r2SCAN meta-GGA gives K$_{3}$TlO$_{3}$ (P2$_{1}$/c) a volume per atom of 20.5 Å^3/atom. HSE06 hybrid DFT predicts that BiHf$_{2}$O$_{3}$F$_{5}$ (Cm) has a volume per atom of 12.8 Å^3/atom. r2SCAN meta-GGA gives Li3Mn4As4 (P-42m) a volume per atom of 19.3 Å^3/atom. DFT (PBE) predicts that Mo$_{2}$Ni$_{7}$Zn (C2/m) has a volume per atom of 12.0 Å^3/atom. DFT (PBE) gives BaHfCl$_{6}$ (Fddd) a volume per atom of 36.4 Å^3/atom. r2SCAN meta-GGA gives MoMn (Pm$\bar{3}$m) a volume per atom of 14.2 Å^3/atom. r2SCAN meta-GGA predicts that Ag$_{5}$Fe$_{3}$Al$_{2}$S$_{10}$ (C222) has a volume per atom of 21.0 Å^3/atom. DFT (PBE) gives NbWC$_{2}$ (P$\bar{6}$m2) a volume per atom of 11.0 Å^3/atom.